Simulation summary

Calculations on a regular As-As bond near the Al2O3/As-terminated In0.5Ga0.5As(001) interface (1.2 Å into the In0.5Ga0.5As from interface 1, the upper As-terminated (001) face of In0.5Ga0.5As against Al2O3, total charge 0, reaction: among the atoms of As-As + NH3, a step that breaks As-Al, O-Al and N-H and forms As-H) with HSE06 (remark: one path at one site in one model; the reactants have a lower arrangement; not checked against measurements) yield an initial-state energy relative to the isolated neutral site and gas-phase NH3 of -0.03 eV.